Calculated properties

According to r²SCAN, the lanthanum nickel germanide La3Ni4Ge2 in C2/m, #12 has an ε′(633 nm) of -5.8 and an imaginary part of the dielectric function at 633 nm of 17.